When trigonal LaCu2InO4 (space group P-3m1, #164) (biaxial ε_∥ = +1.5%, (0001) plane) is calculated with DFT (PBEsol), the calculated band gap is 0.20 eV.
When orthorhombic BaSrMgTe3 (space group Cmcm, #63) is calculated with DFT (PBEsol), the calculated band gap is 1.49 eV.
We ran r2SCAN+D3(BJ) on monoclinic ScSbO4 (space group P21/c, #14) and found that its calculated band gap is 3.06 eV.
When trigonal YAgSe2 (space group P3m1, #156) (at the lattice parameters of YAgS2) is calculated with HSE06 hybrid DFT, the calculated band gap is 2.17 eV.
When trigonal TaPt2SSe5 (space group P3m1, #156) (at a pressure of 3 GPa) is calculated with HISS+SOC, the calculated band gap is 0.00 eV.
We ran evGW0@r2SCAN on BAl4Sb5 (space group I-4) and found that its calculated band gap is 1.57 eV.
When trigonal Sr2YS3 (space group P-3m1, #164) (at the lattice parameters of Ca2YS3) is calculated with AM05, the calculated band gap is 0.00 eV.
When rhombohedral CaMgTl2Cl6 (space group R-3, #148) is calculated with HSE06 hybrid DFT, the calculated band gap is 5.35 eV.
When trigonal InAl2BAs4 (space group P3m1, #156) (at the lattice parameters of InAl2BP4) is calculated with HSE06 hybrid DFT, the calculated band gap is 0.22 eV.
We ran DFT (PBEsol) on orthorhombic Ba2Co3S5 (space group Cmmm, #65) (remark: not the ground state; doubtful: it relaxed to a cell whose proportions differ from the given one's by over 8%) and found that its calculated band gap is 0.00 eV.
We ran HSE06 hybrid DFT on ScIn2AlN4 (space group R-3m) (+3.6% biaxial strain in the (0001) plane) and found that its calculated band gap is 2.45 eV.
We ran HSE06 hybrid DFT on Ba3La4O9 (space group R3) and found that its calculated band gap is 4.38 eV.